Computed values

When a sheet of BiTeSe4 in P-1 (3 layers) is calculated with HSE06+D3(BJ), the WF is 6.08 eV.

When MgTiAu₄(110) surface in #123 (9.6 Å slab) is calculated with r2SCAN+SOC, the WF is 4.51 eV.

We ran rev-vdW-DF2 on HfPdAs(101̄0) surface in #189 (23.0 Å slab) and found that its WF is 4.00 eV.

We ran HSE06 on the (100) surface of TaMoO4 in Cmmm (6.9 Å film) and found that its WF is 4.12 eV.

We ran PBEsol on the (10-10) surface of MgScGa in P63/mmc (12.3 Å film) and found that its WF is 3.86 eV.

We ran PBEsol on ZnAl₃(010) surface in #12 (5.6 Å slab) and found that its WF is 4.31 eV.

When a thin (001)-oriented layer of LaPtGa₂ (~9 Å thick, indexed on the ordered crystal's axes, outermost Ga replaced by Al) is calculated with HISS, the WF is 4.02 eV.

We ran GAM on ordered Ba₀.₅Ca₀.₅AgZn(112̄0) surface in #164 (7.0 Å slab) and found that its WF is 3.03 eV.

We ran HSE06 on MgSc₄PdCu₂(112̄0) surface in #166 (11.7 Å slab) and found that its WF is 3.65 eV.

We ran r2SCAN on Ti₂Co₃Si(101̄0) surface in #194 (12.4 Å slab) and found that its WF is 4.21 eV.

We ran HSE06 on the (110) surface of IrIn2 in Fm-3m (6.7 Å film) and found that its WF is 4.38 eV.

We ran vdW-DF-C09 on Mg₄LaIr₂(100) surface in #136 (8.4 Å slab) and found that its WF is 3.36 eV.

We ran LDA on Fe₂Pd₆Ag(100) surface in #12 (8.1 Å slab) and found that its WF is 4.80 eV.

We ran MS1 on Nb₂Ru(101̄0) surface in #164 (15.6 Å slab) and found that its WF is 3.82 eV.

We ran r2SCAN on hcp Ba(0001) surface (10.7 Å slab) and found that its WF is 2.29 eV. Experimentally, Ba (phase not stated) has a work function of 2.52 eV (approximate, surface-state dependent, photoelectric effect).

We ran BEEF-vdW on NiZnAl₄(110) surface in #141 (4.1 Å slab) and found that its WF is 4.54 eV.

We ran PBEsol on a thin (001)-oriented layer of IrRh₂ (thickness ≈ 11 Å, Cu substituted for the outermost Ir) and found that its WF is 5.01 eV.

We ran HSE06 on a (010) film of HfIn2 (about 14 Å thick) and found that its WF is 3.86 eV.

When the (001) surface of K2NiF4-type K2CoF4 in I4/mmm (13.0 Å film) is calculated with MS-B86bl, the WF is 2.41 eV.

When the (101) surface of Co2Pt2Ni3 in I4/mmm (7.8 Å film) is calculated with PBEsol, the WF is 4.85 eV.

When CoNi₃(112̄0) surface in #166 (3.7 Å slab) is calculated with PBEsol+SOC, the WF is 4.59 eV.

When Zr₃Ti₃GeSi₂(101̄0) surface in #189 (12.2 Å slab) is calculated with r2SCAN, the WF is 3.61 eV.

We ran r2SCAN on La₂AgSi₂(010) surface in #12 (8.9 Å slab) and found that its WF is 3.16 eV.

When a thin (100)-oriented layer of Ca₂Pd₂Bi (thickness ≈ 8 Å, indices referred to the ordered cell) is calculated with rev-vdW-DF2, the WF is 2.95 eV.

We ran r2SCAN on a thin (110)-oriented layer of Y₃Pt₂Ni (thickness ≈ 12 Å, indexed as {110} in the underlying cubic cell, Au substituted for the outermost Pt) (remark: doubtful) and found that its WF is 3.21 eV.

When a (100) film of La3GeN (about 10 Å thick (on the ordered crystal's own axes)) is calculated with HSE06, the WF is 2.01 eV.

We ran PBEsol on RhCu₂Al₃(101) surface in #123 (11.4 Å slab) and found that its WF is 4.41 eV.

When the (110) surface of NbRhAl2 in P4/mmm (10.4 Å film) is calculated with HSE06, the WF is 4.35 eV.

When Zr₂CoGa(010) surface in #11 (3.7 Å slab) is calculated with HSE06, the WF is 3.95 eV.

When the (010) surface of TaNbN in P21/m (7.7 Å film) is calculated with PBEsol, the WF is 3.68 eV.

When a thin (010)-oriented layer of Hf₃Ti₂In (t_film ≈ 13 Å, surface ∥ parent {110}_tet) is calculated with optPBE-vdW, the WF is 4.23 eV.

When ScHfAu₄(110) surface in #123 (5.0 Å slab) is calculated with PBEsol, the WF is 4.46 eV.